Calculated properties

HISS run on Rb2Cd2OSe2 (010) (space group #12), d_slab = 4.3 Å finished: calculated lowest direct band-gap energy E_dir = 2.546 eV